First-principles data

With HSE06 + SOC, we obtain for an In0.75Al0.25As0.9375P0.0625/In0.6875Ga0.3125As heterostructure, (001) orientation, at the in-plane lattice constant of GaAs0.1875Sb0.8125 an electron barrier from the first layer into the second of -0.327 eV, a hole barrier from the first layer into the second of -0.165 eV, a computed first layer's gap of 0.823 eV and a computed second layer's gap of 0.331 eV. With r2SCAN+rVV10 with HSE06 band edges, we obtain for a film of ZrO2(110) (Fm-3m) on Te(10-10) (P3_121) a valence offset (film less substrate) of -2.46 eV and a conduction offset (film less substrate) of 2.12 eV.